DFT results

Within r2SCAN+rVV10, the etch step (*N)2SiF2 + HF(g) → (*N)SiF3 + *NH (HF breaking the Si-N back bond; once the site has reacted with 1 HF) on β-Si₃N₄(101̄0) slab capped with 4.5 NH₂/nm² and 4.5 NH/nm² (1.32 nm² cell) is found to have a length of the new Si-F bond in the product of 1.66 Å and a length of the new N-H bond in the product of 1.01 Å.